Computed values

compound; case; functional; remark; result
unsupported (1̄11) nanosheet comprising 8 cationic layers of m-ZrO₂ (P21/c); uncovered surfaces; LDA on r2SCAN+rVV10 geometries; not checked against measurements; "specific surface energy (mean of both faces) 1.29 J/m^2; E − E(bulk monoclinic P21/c) 223.8 meV per cation; magnitude of the vacuum potential step across the slab 0.00 eV"
a free-standing (110) film of 10 cation layers cut from polar orthorhombic (Pca21) HfO2; polar axis c, bare; one-shot HSE06 on r2SCAN+rVV10 orbitals and geometries; not checked against measurements; "specific surface energy (mean of both faces) 1.68 J/m^2; E − E(bulk monoclinic P21/c) 453.3 meV per cation; energy of the parent bulk crystal relative to the bulk monoclinic (P21/c) phase 71.9 meV per cation"
a free-standing (001) film of 6 cation layers cut from tetragonal (P42/nmc) Hf0.5Zr0.5O2; indexed on a 3.6 × 3.6 × 5.2 Å cell, Hf and Zr in alternate planes, with 2 HF taken up on each face per 26 Å² cell; r2SCAN+rVV10; "not checked against measurements; it may have no barrier to the lower form; only metastable"; "specific surface energy (mean of both faces, relative to the crystal and free HF at 0 K) -0.56 J/m^2; total energy referenced to the bulk monoclinic (P21/c) crystal and isolated HF molecules at T = 0 K -54.5 meV per cation; integral adsorption energy per HF, starting from the uncovered film (negative for exothermic uptake) -1.809 eV; energy relative to the most stable structure found for this film 120 meV per cation"